Calculations on rhombohedral LaLuCu₂O₆ [R32] with BEEF-vdW yield an E_form of -1.98 eV per atom.
With PBEsol+DMFT, we obtain for the (110) surface of Fe2Pd3Au [P4/mmm] (5.8 Å film) a max. long-lived d moment (PM state) of 2.995 μ_B and a max. instantaneous d moment of 3.083 μ_B.
Calculations on In substituting for Sc (14-fold site) in Sc3Se [Pnma] (1 in 24) with rMS-RPBEl yield a density of states within about 0.4 eV of the Fermi energy of 0.903 states/eV per atom.
With HSE06+D3, we obtain for a sheet of SnSe5 [C2/m] (2 layers) a valence band maximum below the vacuum level of 6.12 eV.
With r²SCAN, we obtain for a substitutional P impurity at the C site in spinel Rb₂HgC₄N₄ (on 1 of 16 sublattice sites) a total spin magnetic moment of the cell of 1 μ_B and a largest local magnetic moment (spin contribution) of 0.295 μ_B.
With HSE, we obtain for neutral Hf on the Ni site (14-fold site) in hexagonal HfNi₃Ge₂ [P6₃/mmc] (supercell size: 36 atoms) a density of states within about 0.4 eV of the Fermi energy of 0.392 states/eV per atom.
With HSE, we obtain for the (010) surface of orthorhombic K₂PtSb₂ [Cmcm] (film thickness 14.5 Å) a calculated bandgap energy of 1.10 eV.
With SevenNet-l3i5 (machine-learned potential), we obtain for a neutral Al-site vacancy (site 5 of 5) in triclinic Mo₂NiAl₉ [P1] (36-site supercell, all Δμ = 0 relative to the elemental phases) a defect formation enthalpy ΔHf of 1.34 eV.
Calculations on a neutral Zr-site vacancy in a sheet of ZrS₂Br₂ (supercell size: 30 atoms) with r²SCAN yield an electron affinity χ of 6.19 eV.
Calculations on the (110) surface of orthorhombic Ba₂HgAsBi [Cmc2₁] (film thickness 9.2 Å) with HSE yield a calculated bandgap energy of 1.07 eV.
With r²SCAN, we obtain for the (001) surface of monoclinic YAu₄ [C2/m] (film thickness 9.4 Å) an average distance from each atom to its closest neighbor of 2.909 angstrom, a slab thickness between the outermost nuclei of 8.425 angstrom and a shortest interatomic distance d_min of 2.858 angstrom.
Calculations on rhombohedral BaCu₄As₂ [R3̄m] with HSE yield a density of states within about 0.4 eV of the Fermi energy of 0.125 states/eV per atom.
Calculations on the (112̄0) surface of rhombohedral AuCrTe₂ [R3̄m] (film thickness 5.9 Å) with HSE yield a work function φ of 5.23 eV.
With GGA-PBEsol, we obtain for tetragonal ordered Mg₀.₄Cd₀.₂Zn₀.₄Te [I4̄m2] an atomic volume of 31.3 Å^3/atom.
With BEEF-vdW, we obtain for O substituting for N (next to 1 Hf and 5 Zr) in Hf3Zr2N5 [I4/mmm] (1 in 25) (remark: doubtful: it includes the strain energy of another functional's geometry) a ΔE_sub of -1.48 eV.
With r2SCAN+SOC, we obtain for neutral Si on the Hf site in tetragonal HfTa₂Si₂ [P4/mbm] (supercell size: 40 atoms) a density of states within about 0.4 eV of the Fermi energy of 0.293 states/eV per atom.
With HSE, we obtain for a substitutional Sn impurity at the Al site in tetragonal YGaAl₂ [P4/mmm] (on 1 of 16 sublattice sites) a density of states within about 0.4 eV of the Fermi energy of 0.303 states/eV per atom.
With GAM, we obtain for monoclinic Ni₅Pt₃Pd₆Al₂ [C2] (remark: doubtful: it includes the strain energy of another functional's geometry) a mixing energy relative to Pt₄Pd₃Al and Ni₄Pd₃Al in the I4/mmm structure of -14.43 meV per atom.
Calculations on LiMnF4 [P21/c] with HSE yield an a-axis lattice constant of 5.444 angstrom, a unit cell dimension b of 4.659 angstrom, a c-axis lattice parameter of 5.743 angstrom, a crystal density of 3.429 g/cc, an average distance from each atom to its closest neighbor of 1.871 angstrom and a β (conventional cell) of 113.5 degrees.
Calculations on the (001) surface of monoclinic MnAu₂Ag₆ [C2/m] (film thickness 6.0 Å) with PBEsol+DMFT yield a max. long-lived d moment (PM state) of 3.868 μ_B and a max. instantaneous d moment of 3.941 μ_B.
Calculations on the (110) surface of tetragonal Ru₄RhPt₃ [P4mm] (film thickness 9.5 Å) with LDA yield a work function φ of 5.28 eV.
Calculations on As substituting for N in AgBC4N4 [P-43m] (1 in 16) with PET-OMat-S+D3(BJ) (machine-learned potential) yield a ΔE_sub of 2.73 eV.
Calculations on the (10-10) surface of La3AuGa3Ge2 [P-62m] (6.3 Å film) with N12 yield a work function φ of 2.25 eV.
With BLYP, we obtain for the (010) surface of orthorhombic FrLi₂As [Pmmn] (film thickness 7.0 Å) an electron affinity χ of 1.95 eV.
Calculations on a sheet of AuPS2 [Pm] (1 layer) with LDA (remark: doubtful) yield a valence band maximum below the vacuum level of 4.79 eV.
With r²SCAN, we obtain for a neutral Ti-site vacancy (next to 4 Rh and 10 Ti) in orthorhombic Ti₂Rh [Cmcm] (supercell size: 36 atoms) an average outward displacement of the defect's nearest neighbors of -0.033 angstrom and a maximum host-atom displacement of 0.147 angstrom.
With HSE, we obtain for the (112̄0) surface of rhombohedral ordered Cd₀.₅Zn₀.₅S₀.₇₅Te₀.₂₅ [R3m] (film thickness 8.1 Å) a calculated bandgap energy of 2.45 eV.
Calculations on rhombohedral ordered Ba₃Mo₀.₅W₀.₅O₆ [R3̄] with GGA-PBEsol (remark: doubtful) yield a hole eff. mass (directional harmonic avg.) of 3.950 m_e.
With rev-vdW-DF2, we obtain for a sheet of Bi2Te3-type In2Te3 [R-3m] (3 layers) a work function φ of 5.45 eV.
Calculations on a thin (010)-oriented layer of Mg₃Ga₂Al (~7 Å slab cut parallel to {001} of the tetragonal parent structure, with Ag occupying the outermost Mg sites) with HSE12+SOC yield a calculated bandgap energy of 0.00 eV.
With SG4, we obtain for monoclinic PtNi₅GeSi₅ [Pm] a density of states within about 0.4 eV of the Fermi energy of 0.288 states/eV per atom.
With HSE, we obtain for the (101̄1) surface of rhombohedral Pd₄Ag [R3̄m] (film thickness 7.1 Å) a work function φ of 4.86 eV.